Calculated properties

At the r2SCAN level, tetragonal ordered Rb<sub>2</sub>Se<sub>0.5</sub>Te<sub>0.5</sub> (P4/mmm) shows a density of 3.180 g/cm³, a mean distance to the nearest neighbour of 3.557 Å, a lattice constant a of 5.862 Å, a lattice constant c of 8.336 Å and a mean distance from the Rb site to its 10 nearest neighbours of 3.930 Å.

According to r2SCAN, orthorhombic Re-Rh compound ReRh<sub>2</sub> (Immm) has a density of 15.58 g/cm³, a mean distance to the nearest neighbour of 2.669 Å, a lattice constant a of 2.693 Å, a lattice constant b of 3.823 Å, a lattice constant c of 8.116 Å and a mean distance from the Re site to its 12 nearest neighbours of 2.697 Å.

According to r2SCAN, orthorhombic hafnium tungsten nitride Hf<sub>2</sub>WN<sub>3</sub> (Immm) has a density of 14.52 g/cm³, a mean distance to the nearest neighbour of 2.205 Å, a lattice constant a of 3.126 Å, a lattice constant b of 4.463 Å, a lattice constant c of 9.555 Å and a mean distance from the W site to its 6 nearest neighbours of 2.258 Å.

According to r2SCAN, tetragonal Sr-Ir-Ga-Sn compound Sr<sub>2</sub>Ir<sub>2</sub>GaSn (P4mm) has a density of 8.364 g/cm³, a mean distance to the nearest neighbour of 2.789 Å, a lattice constant a of 4.444 Å, a lattice constant c of 7.521 Å and a mean distance from the Sn site to its 4 nearest neighbours of 2.667 Å.

According to r2SCAN, monoclinic V-Fe compound VFe (P2<sub>1</sub>/m) (remark: not the ground state; doubtful) has a density of 7.175 g/cm³, a mean distance to the nearest neighbour of 2.482 Å, a lattice constant a of 2.534 Å, a lattice constant b of 4.137 Å, a lattice constant c of 4.783 Å and a β of the conventional cell of 99.72 °.

According to PBEsol, triclinic silver tin fluoride AgSnF<sub>3</sub> (P1) has a density of 6.071 g/cm³, a mean distance to the nearest neighbour of 2.178 Å, a lattice constant a of 3.462 Å, a lattice constant b of 4.697 Å, a lattice constant c of 5.217 Å and a mean distance from the F site to its first shell of neighbours of 2.371 Å.

According to r2SCAN, cubic Hf-Pt-Ni-In compound HfPtNiIn (F-43m) has a density of 13.69 g/cm³, a mean distance to the nearest neighbour of 2.783 Å, a lattice constant a of 6.427 Å and a mean distance from the In site to its 8 nearest neighbours of 2.783 Å.

At the PBEsol level, tetragonal Ti-Mo-Al compound TiMo<sub>4</sub>Al<sub>3</sub> (I4/mmm) shows a density of 7.028 g/cm³, a mean distance to the nearest neighbour of 2.684 Å, a lattice constant a of 3.796 Å, a lattice constant c of 16.81 Å and a mean distance from the Mo site to its 12 nearest neighbours of 2.783 Å.

According to r2SCAN, Cd2YPO6 (R-3) has a density of 6.532 g/cm³, a mean distance to the nearest neighbour of 1.877 Å, a lattice constant a of 5.406 Å, a lattice constant c of 13.28 Å and a mean distance from the P site to its 6 nearest neighbours of 1.728 Å.

According to r2SCAN, hexagonal Zr-Ir-Al compound ZrIrAl (P6<sub>3</sub>/mmc) has a density of 9.914 g/cm³, a mean distance to the nearest neighbour of 2.715 Å, a lattice constant a of 4.650 Å, a lattice constant c of 5.553 Å and a mean distance from the Ir site to its 11 nearest neighbours of 2.886 Å.

At the PBEsol level, Tl2NaInF6 (I4/m) shows a density of 6.755 g/cm³, a mean distance to the nearest neighbour of 2.257 Å, a lattice constant a of 6.093 Å, a lattice constant c of 8.747 Å and a mean distance from the Tl site to its 12 nearest neighbours of 3.070 Å.

At the r2SCAN level, tetragonal strontium silver palladium germanide SrAgPdGe<sub>2</sub> (I-4m2) shows a density of 7.226 g/cm³, a mean distance to the nearest neighbour of 2.722 Å, a lattice constant a of 4.454 Å, a lattice constant c of 10.36 Å and a mean distance from the Ag site to its 4 nearest neighbours of 2.596 Å.

According to rVV10, HfZrSe2Te2 (P-6m2) has a density of 6.597 g/cm³, a mean distance to the nearest neighbour of 2.843 Å, a lattice constant a of 3.837 Å, a lattice constant c of 13.48 Å and a mean distance from the Zr site to its 6 nearest neighbours of 2.774 Å.

According to r2SCAN, orthorhombic CN<sub>5</sub>Nb<sub>6</sub> (Amm2) has a density of 7.642 g/cm³, a mean distance to the nearest neighbour of 2.084 Å, a lattice constant a of 5.828 Å, a lattice constant b of 9.126 Å, a lattice constant c of 5.226 Å and a mean distance from the Nb site to its first shell of neighbours of 2.153 Å.

At the r2SCAN level, tetragonal magnesium manganese oxide MgMnO<sub>2</sub> (P4/mmm) (remark: not the ground state) shows a density of 4.506 g/cm³, a mean distance to the nearest neighbour of 2.169 Å, a lattice constant a of 3.074 Å, a lattice constant c of 4.339 Å and a mean distance from the Mn site to its 4 nearest neighbours of 2.171 Å.

According to r2SCAN, orthorhombic tantalum tungsten molybdenum arsenide TaWMo<sub>2</sub>As<sub>4</sub> (Amm2) has a density of 10.81 g/cm³, a mean distance to the nearest neighbour of 2.561 Å, a lattice constant a of 3.360 Å, a lattice constant b of 6.712 Å, a lattice constant c of 11.67 Å and a mean distance from the As site to its 6 nearest neighbours of 2.568 Å.

According to r2SCAN, NiTa2S2O4 (Cm) has a density of 7.047 g/cm³, a mean distance to the nearest neighbour of 2.043 Å, a lattice constant a of 8.320 Å, a lattice constant b of 6.621 Å, a lattice constant c of 9.392 Å and a β of the conventional cell of 91.44 °.

According to r2SCAN, monoclinic niobium sulfide Nb<sub>2</sub>S<sub>5</sub> (C2/c) has a density of 3.990 g/cm³, a mean distance to the nearest neighbour of 2.299 Å, a lattice constant a of 14.54 Å, a lattice constant b of 5.871 Å, a lattice constant c of 7.032 Å and a β of the conventional cell of 106.3 °.

According to r²SCAN+D3(BJ), trigonal SSe<sub>3</sub>Te<sub>2</sub>Ti<sub>3</sub> (P3m1) has a density of 5.333 g/cm³, a mean distance to the nearest neighbour of 2.562 Å, a lattice constant a of 3.577 Å, a lattice constant c of 18.77 Å and a mean distance from the Ti site to its 6 nearest neighbours of 2.598 Å.

At the r2SCAN level, orthorhombic scandium nickel germanide Sc<sub>2</sub>Ni<sub>2</sub>Ge (Immm) shows a density of 5.941 g/cm³, a mean distance to the nearest neighbour of 2.502 Å, a lattice constant a of 4.009 Å, a lattice constant b of 5.034 Å, a lattice constant c of 7.754 Å and a mean distance from the Ge site to its 4 nearest neighbours of 2.408 Å.

According to HSE06, cubic ordered Mg<sub>0.25</sub>Cd<sub>0.75</sub>O (P-43m) (+0.75% uniaxial strain along [110]) has a density of 5.854 g/cm³, a mean distance to the nearest neighbour of 2.066 Å, a shortest distance from O to its first shell of neighbours of 1.988 Å, a longest distance from O to its first shell of neighbours of 2.197 Å and a mean transverse strain of -0.293 %.

At the r2SCAN level, Pt2AgZn (P4/mmm) (at 6 GPa) shows a density of 15.91 g/cm³, a mean distance to the nearest neighbour of 2.659 Å and a mean distance from the Pt site to its 12 nearest neighbours of 2.754 Å.

According to r2SCAN, Ca2CdZn3Te6 (P3m1) has a density of 4.675 g/cm³, a mean distance to the nearest neighbour of 2.764 Å, a lattice constant a of 4.514 Å, a lattice constant c of 23.24 Å and a mean distance from the Ca site to its 4 nearest neighbours of 2.996 Å.

According to r2SCAN, hexagonal ordered Ta<sub>0.5</sub>Nb<sub>0.5</sub>N (P-6) has a density of 11.00 g/cm³, a mean distance to the nearest neighbour of 2.090 Å, a lattice constant a of 5.214 Å, a lattice constant c of 5.809 Å and a mean distance from the Nb site to its first shell of neighbours of 2.114 Å.

According to r2SCAN, PbSnTe2 (Pmmn) has a density of 7.174 g/cm³, a mean distance to the nearest neighbour of 3.194 Å, a lattice constant a of 4.557 Å, a lattice constant b of 6.466 Å, a lattice constant c of 9.130 Å and a mean distance from the Te site to its 6 nearest neighbours of 3.228 Å.

According to r2SCAN, BeCdSSe (Pmm2) has a density of 4.616 g/cm³, a mean distance to the nearest neighbour of 2.292 Å, a lattice constant a of 3.776 Å, a lattice constant b of 3.856 Å, a lattice constant c of 5.744 Å and a mean distance from the Be site to its 4 nearest neighbours of 2.228 Å.

At the r2SCAN level, monoclinic MgSSe<sub>4</sub>TeZn<sub>5</sub> (Cm) shows a density of 4.822 g/cm³, a mean distance to the nearest neighbour of 2.445 Å, a lattice constant a of 21.11 Å, a lattice constant b of 4.043 Å, a lattice constant c of 6.672 Å and a β of the conventional cell of 90.24 °.

At the HSE06 level, rhombohedral ordered Cs<sub>0.5</sub>K<sub>0.5</sub>F (R-3m) shows a density of 3.725 g/cm³, a mean distance to the nearest neighbour of 2.811 Å, a lattice constant a of 4.030 Å, a lattice constant c of 19.97 Å and a mean distance from the Cs site to its 6 nearest neighbours of 2.973 Å.

At the r2SCAN level, V4SnN2O (P-6m2) shows a density of 6.834 g/cm³, a mean distance to the nearest neighbour of 2.133 Å, a lattice constant a of 3.061 Å, a lattice constant c of 10.97 Å and a mean distance from the V site to its first shell of neighbours of 2.069 Å.

At the r2SCAN level, monoclinic Ge<sub>4</sub>S<sub>2</sub>SeTe (C2/m) shows a density of 5.297 g/cm³, a mean distance to the nearest neighbour of 2.725 Å, a lattice constant a of 13.14 Å, a lattice constant b of 3.967 Å, a lattice constant c of 6.845 Å and a β of the conventional cell of 99.63 °.

At the r2SCAN level, orthorhombic Cu<sub>2</sub>S<sub>2</sub>Se<sub>2</sub>SnZn (Fmm2) (1 + 1 superlattice) shows a density of 5.173 g/cm³, a mean distance to the nearest neighbour of 2.352 Å, a lattice constant a of 7.795 Å, a lattice constant b of 7.878 Å, a lattice constant c of 11.15 Å and a mean distance from S to its 4 nearest neighbours of 2.350 Å.

At the r2SCAN level, rhombohedral Nb-Co-Zn compound Nb<sub>3</sub>Co<sub>4</sub>Zn (R-3m) shows a density of 8.721 g/cm³, a mean distance to the nearest neighbour of 2.577 Å, a lattice constant a of 4.262 Å, a lattice constant c of 21.05 Å and a mean distance from the Nb site to its first shell of neighbours of 2.749 Å.